Simulation summary

r2SCAN run on hexagonal Y₆MnBi₂ (P-62m) finished: net magnetic moment μ = 0.15 μB/atom
r2SCAN run on trigonal Mg₂ZnO₃ (P-3m1) finished: net magnetic moment μ = 0.00 μB/atom